Computed values

* BNO4 (I-4, #82): SevenNet-l3i5+D3(BJ) (machine-learned potential) incompressibility 113 GPa